Computed values

O at a Σ = 5 (001) twist boundary in fcc Rh, one solute atom per 0.72 nm²; r2SCAN (remark: this method missed its lab check); solute trapping energy at the most stable trap site relative to an interstitial site in bulk Rh, negative if trapped: -1.34 eV